MoNiPtV (Pmmm)
functional: PBEsol+SOC
DOS near EF (about ±0.2 eV): 0.920 states/eV per atom

In6Ga2N (Fm-3m)
functional: revTPSS
remark: doubtful
DOS near EF (about ±0.2 eV): 0.298 states/eV per atom

NbSe4Sn, free-standing 2D crystal, +3% equibiaxial in-plane strain
functional: r2SCAN+SOC
DOS near EF (about ±0.2 eV): 0.480 states/eV per atom

Mg2SnHg2S5 (R3m), at 4 GPa
functional: GGA-PBEsol
DOS near EF (about ±0.2 eV): 0.142 states/eV per atom

AlLaNi (C2/m)
functional: GGA-PBEsol
DOS near EF (about ±0.2 eV): 0.494 states/eV per atom
polycrystalline shear modulus in the Voigt-Reuss-Hill approximation: 35.92 GPa
Hill-averaged Young's modulus: 92.62 GPa
νH: 0.289
longitudinal wave velocity of the polycrystalline aggregate: 4.433 km/s
vt (polycrystal): 2.413 km/s

Al5CoNi4 (P3m1)
functional: PBEsol+SOC
DOS near EF (about ±0.2 eV): 0.697 states/eV per atom
largest atomic spin magnetic moment: 1.068 μB
maximum magnitude of the site-projected orbital moment: 0.067 μB

CoCuP (F-43m)
functional: WC
DOS near EF (about ±0.2 eV): 0.803 states/eV per atom
mean magnitude of the group velocity on the Fermi surface: 4.498 10⁵ m/s

Ba3BiO (Pm-3m), -1% biaxial strain in the (111) plane
functional: GGA-PBEsol
DOS near EF (about ±0.2 eV): 0.506 states/eV per atom
strain energy per atom: 1.672 meV/atom
mean in-plane normal stress in the tension-positive convention: -0.823 GPa